learned potential, on a structure that it relaxed and DFT didn't predicts that trigonal Fe₂Pd₇(2-1-11) surface in P-31m, trigonal (slab: large) has an adsorption energy of O by a learned potential, on a structure that it relaxed and DFT didn't of 0.37 eV.
learned potential, on a structure that it relaxed and DFT didn't predicts that hexagonal Pt₆Cu₂B(10-10) surface in P-62m, hexagonal (slab: large) has an adsorption energy of O by a learned potential, on a structure that it relaxed and DFT didn't of 0.05 eV, an adsorption energy of OH by a learned potential, on a structure that it relaxed and DFT didn't of -0.65 eV and an adsorption energy of O less that of OH by a learned potential, on a structure that it relaxed and DFT didn't of 0.71 eV.
learned potential, on a structure that it relaxed and DFT didn't gives cubic MnAs(100) surface in Fm-3m, cubic (slab: large) an adsorption energy of O by a learned potential, on a structure that it relaxed and DFT didn't of 0.68 eV.
learned potential, on a structure that it relaxed and DFT didn't predicts that orthorhombic Nb₁₁Co₁₀Au₄Hg₄Sn₁₁(001) surface in Amm2, orthorhombic has an adsorption energy of O by a learned potential, on a structure that it relaxed and DFT didn't of 2.89 eV, an adsorption energy of OOH by a learned potential, on a structure that it relaxed and DFT didn't of 4.85 eV and an adsorption energy of O less that of OOH by a learned potential, on a structure that it relaxed and DFT didn't of -1.96 eV.
learned potential, on a structure that it relaxed and DFT didn't predicts that the (0001) surface of CsHfW2Si6N12 in P-62m (slab: large) has an adsorption energy of O by a learned potential, on a structure that it relaxed and DFT didn't of 0.11 eV.
learned potential, on a structure that it relaxed and DFT didn't predicts that the (0001) surface of KNb4Si8N16 in P-6m2 (slab: large) has an adsorption energy of O by a learned potential, on a structure that it relaxed and DFT didn't of 0.68 eV.
learned potential, on a structure that it relaxed and DFT didn't predicts that hexagonal MnPdGe(11-21) surface in P-62m, hexagonal (slab: large) has an adsorption energy of O by a learned potential, on a structure that it relaxed and DFT didn't of -0.15 eV.